Calculated properties

Formula & Space group & Case & Method & Remark & Result \\
\hline
ligand substitution reaction [Ru(H2O)6]³⁺ + CH5N → [Ru(CH5N)(H2O)5]³⁺ + H2O in water & - & ligand, in any protonation state: methylamine & ωB97M-V/SMD//B3LYP-D4 with 12 explicit outer waters & this method missed its lab check; the method's mean absolute error on like measurements is 1.8 log units & log K for binding at 25 °C 10.8; standard Gibbs free energy of reaction at 25 °C -61.7 kJ mol⁻¹ \\
rutile TiO2 with 2 Ti replaced by Al and 1 oxygen vacancy in a supercell of 16 formula units & - & pseudomorphic (110) film on IrO2, lowest-energy arrangement identified, monoclinic Cm, parent rutile axes, a ≤ b & DFT (PBEsol) & not checked against measurements; the rutile cell can't hold a distortion that may lower it; for one orientation of the dopants; the cell is polar, so this may be a frozen ferroelectric's response; undoped rutile TiO2 comes out much too soft; includes local shifts around the defects & P_ion (formal charges) 31.6 μC/cm² \\
InGaZnO4 & P2/m, no. 10 & defect pair of Zn-site Mg and Zn-site Li (MgZn–LiZn), Ga and Zn ordered in rows, charge -1, atom: Li with 5 O at 1.95 to 2.45 Å, part of the defect & HSE06 ΔSCF on r2SCAN geometries & such values missed their lab check, which had only other elements & Li 1s core-level shift with respect to Li_Zn in the -1 charge state 0.03 eV \\
TiC & Fm-3m & Au on Ti's site & DFT (r2SCAN) & not checked against measurements & defect formation energy of dissolved Au, chemical potentials fixed by bulk Au and bulk Ti 7.22 eV \\
gaseous TaClBr4⁺ & - & doublet, rearranged, cation of: tetrabromochlorotantalum & ωB97X-D3(BJ) & - & lowest Hirshfeld atomic spin density among the Br atoms 0.00; highest Hirshfeld spin population among the bromine atoms 0.50 \\
hydroxylated α-cristobalite SiO2(101) with 4.9 single silanols per nm² & - & reaction O-AlEt2* + NH3 → O-AlEt(NH2)* + C2H6 (co-reactant's ligand exchange; following O-H* + AlEt3 → O-AlEt2* + C2H6; the grafted Al is bonded to one O and one OH of the surface), periodic surface cell, 1.63 nm² & RPBE//r2SCAN+rVV10 & r2SCAN+rVV10 missed its lab check on barriers & E_a (relative to the adsorbed state) 0.97 eV; energy of the transition state above the separated reactants 0.15 eV; activation energy of the reverse reaction starting from the adsorbed products 0.81 eV \\
sinoite (Si2N2O) & - & defect pair of the H interstitial and Si-site P (H(i)–P(Si)), charge +1, spin 1/2, about C1 symmetry, nucleus: Si with 1 O at 1.62 Å and 3 N at 1.72 to 1.74 Å, 2.82 Å from the atom with the most spin & r2SCAN on HSE06 geometries & this charge is never the stable one & site spin magnetisation (Voronoi-cell integration) -0.001 electrons \\
the reaction CH3CNCH3* → CH3NCCH2* + H* on Al/Ni-terminated NiAl(110) & - & - & rev-vdW-DF2 & - & C-H bond length in the transition state (breaking bond) 1.46 Å; imaginary frequency of the transition state (magnitude, rigid slab) 881 cm⁻¹; net adsorbate charge at the transition state from Bader analysis -1.44 e; ZPE difference between transition state and initial state -0.14 eV \\